First-principles data

CdO [#223], (1 1 1) face, 5.4-Å-thick slab
functional: N12
CBM depth below vacuum: 4.2 eV

Ba2Ag2AsSb [P-6m2], (11-20) surface, 7.0 Å film
functional: HSE06
CBM depth below vacuum: 3.3 eV